DFT results

1. MoW3S8 (Pmm2), +1.6% biaxial strain in the (010) plane: PET-MAD-S 1.6+D3(BJ) (machine-learned potential) strain energy 8.395 meV per atom, average in-plane normal stress (+ tensile, − compressive) 4.774 GPa
2. boron antimonide, sheet, -1% biaxial strain in its plane: LDA strain energy 5.462 meV per atom, average in-plane stress (tensile positive) -1.478 N/m
3. zinc-blende InP (F-43m), +1% uniaxial strain along [111]: PET-MAD-S 1.6+D3(BJ) (machine-learned potential) strain energy 0.852 meV per atom, applied uniaxial stress (σ > 0 for tension) 1.047 GPa
4. Cu2NiSnSe4 (I-4), +1% biaxial strain in the (110) plane: PET-OMat-S (machine-learned potential) strain energy 1.196 meV per atom, average in-plane normal stress (+ tensile, − compressive) 0.860 GPa
5. In2AlAs2Sb (Imm2), -1% uniaxial strain along [001]: PBE+D3 strain energy 0.424 meV per atom, applied uniaxial stress (σ > 0 for tension) -0.454 GPa
6. platinum (Fm-3m), -1.5% biaxial strain in the (001) plane, other dimensions held: MEAM (force field) strain energy 13.71 meV per atom, average in-plane normal stress (+ tensile, − compressive) -10.19 GPa
7. hexagonal gallium nitride, +2.4% uniaxial strain along [1-100], other dimensions held: PBEsol strain energy 6.564 meV per atom, applied uniaxial stress (σ > 0 for tension) 7.889 GPa
8. Al2Ga4P3As3 (P1), -1% uniaxial strain along [010]: GFN1-xTB (tight binding) strain energy 0.551 meV per atom, applied uniaxial stress (σ > 0 for tension) -0.826 GPa
9. zinc pyroarsenate (C2/m), +1.5% biaxial strain in the (100) plane, other dimensions held: PBE strain energy 3.979 meV per atom, average in-plane normal stress (+ tensile, − compressive) 3.690 GPa
10. Ru3Cr3P2 (Pm), -1% biaxial strain in the (010) plane: PET-MAD-S 1.6 (machine-learned potential) strain energy 3.844 meV per atom, average in-plane normal stress (+ tensile, − compressive) -4.893 GPa
11. yttrium niobate (P2/c), +0.75% biaxial strain in the (010) plane: PET-OMat-S+D3(BJ) (machine-learned potential) strain energy 1.342 meV per atom, average in-plane normal stress (+ tensile, − compressive) 2.282 GPa
12. In2Na2GeS6 (Cc), +0.75% uniaxial strain along [100]: PBE strain energy 0.069 meV per atom, applied uniaxial stress (σ > 0 for tension) 0.151 GPa
13. InAlPBi (R3m), -1.5% biaxial strain in the (0001) plane: PBEsol strain energy 4.611 meV per atom, average in-plane normal stress (+ tensile, − compressive) -1.764 GPa
14. ScNbO4 (Cmmm), +2.4% biaxial strain in the (010) plane: MACE-MPA-0 (machine-learned potential) strain energy 20.98 meV per atom, average in-plane normal stress (+ tensile, − compressive) 10.87 GPa
15. InMg5 (P-62m), -1.5% uniaxial strain along [0001]: LDA strain energy 0.185 meV per atom, applied uniaxial stress (σ > 0 for tension) -0.497 GPa
16. W3Nb3C5 (Cm), -0.8% biaxial strain in the (001) plane: SevenNet-l3i5 (machine-learned potential) strain energy 1.219 meV per atom, average in-plane normal stress (+ tensile, − compressive) -2.073 GPa
17. TiZrSe4 (I-4m2), +1.5% biaxial strain in the (001) plane: PET-OMat-S (machine-learned potential) strain energy 5.625 meV per atom, average in-plane normal stress (+ tensile, − compressive) 2.300 GPa
18. Si2CN4 (Aea2), +2% biaxial strain in the (001) plane: PET-OMAD-S (machine-learned potential) strain energy 13.07 meV per atom, average in-plane normal stress (+ tensile, − compressive) 7.739 GPa
19. Mo2WCr3N6 (Cm), -1% uniaxial strain along [010]: SevenNet-l3i5 (machine-learned potential) strain energy 0.939 meV per atom, applied uniaxial stress (σ > 0 for tension) -3.325 GPa
20. Y2CoZn4Pb4 (Pmm2), +1% biaxial strain in the (010) plane: PET-OMat-S (machine-learned potential) strain energy 1.182 meV per atom, average in-plane normal stress (+ tensile, − compressive) 0.807 GPa
21. W2S3Se (P3m1), +1% uniaxial strain along [11-20]: PBE (remark: doubtful: it includes the strain energy of another functional's geometry) strain energy -1.691 meV per atom
22. Ni3PtCo2Fe2 (Pmm2), -2.4% uniaxial strain along [100], other dimensions held: SevenNet-0 (machine-learned potential) strain energy 4.947 meV per atom, applied uniaxial stress (σ > 0 for tension) -5.782 GPa
23. GeBi2Sb2Te7 (P-3m1), -0.5% biaxial strain in the (0001) plane: rev-vdW-DF2 strain energy 0.423 meV per atom, average in-plane normal stress (+ tensile, − compressive) -0.341 GPa
24. Ga2NP (P3m1), +3% biaxial strain in the (0001) plane: PBEsol strain energy 17.72 meV per atom, average in-plane normal stress (+ tensile, − compressive) 5.931 GPa
25. SRO (I4/mcm), +0.5% biaxial strain in the (110) plane: MACE-MPA-0 (machine-learned potential) strain energy 0.497 meV per atom, average in-plane normal stress (+ tensile, − compressive) 1.250 GPa
26. Mo3W (P2/m), +2.4% uniaxial strain along [001], other dimensions held: PBEsol (remark: doubtful) strain energy 12.32 meV per atom
27. ZrTiS4 (P-3m1), -2.4% biaxial strain in the (0001) plane: CHGNet 0.3.0+D3(BJ) (machine-learned potential) strain energy 7.320 meV per atom, average in-plane normal stress (+ tensile, − compressive) -2.804 GPa
28. nickel dioxide, sheet, -1.5% biaxial strain in its plane: PW91 strain energy 6.437 meV per atom, average in-plane stress (tensile positive) -2.863 N/m
29. PtK2C2 (P-3m1), -1% biaxial strain in the (0001) plane: PBEsol strain energy 0.998 meV per atom, average in-plane normal stress (+ tensile, − compressive) -0.615 GPa
30. WMoSe2Te2 (P3m1), -2.4% uniaxial strain along [1-100], other dimensions held: MACE-MPA-0+D3(BJ) (machine-learned potential) strain energy 5.702 meV per atom, applied uniaxial stress (σ > 0 for tension) -3.443 GPa
31. Al3ScN4 (Pm-3m), +2% uniaxial strain along [110]: PBE strain energy 5.063 meV per atom, applied uniaxial stress (σ > 0 for tension) 8.494 GPa
32. TiZrMn2O6 (R3), +0.75% biaxial strain in the (0001) plane: rigid-ion Morse (force field) strain energy 1.395 meV per atom, average in-plane normal stress (+ tensile, − compressive) 2.503 GPa